{"formula": "hexagonal Pd2Si", "sg": "P-62m", "case": "germanium replacing silicon (site 1 of 2), with 16.7% germanium", "xc": "PBEsol", "cell parameter a [Å]": 6.505, "cell parameter along the c axis [Å]": 3.442, "⟨d⟩ from the doped site to its 9 NNs [Å]": 2.625, "ΔV/V (per-atom volumes) [%]": 1.063}
{"formula": "Ti6CN5", "sg": "P-1", "case": "neutral Ti vacancy (next to 2 C and 4 N), 24-atom cell, from the pure elements", "xc": "PBEsol", "formation energy E_f [eV]": 5.10}
{"formula": "monoclinic BiSb3SeTe5", "sg": "Cm", "case": "iodine replacing tellurium (site 1 of 5), 1 of 15 replaced", "xc": "PBE+D3(BJ)", "cell parameter a [Å]": 7.536, "unit-cell parameter b [Å]": 4.284, "cell parameter along the c axis [Å]": 19.62, "⟨d⟩ from the doped site to its 3 NNs [Å]": 3.197, "ΔV/V (per-atom volumes) [%]": 1.104}
{"formula": "trigonal Bi2Mg2Ca", "sg": "P-3m1", "xc": "PBE", "calculated bandgap [eV]": 0.56}